DFT results

r²SCAN+rVV10 gives RbLi2SeCl (I4mm) an E(VB) − E(VB−1) of 0.22 eV.
r²SCAN predicts that CaMgP2O7 (P-1) has an E(VB) − E(VB−1) of 0.20 eV.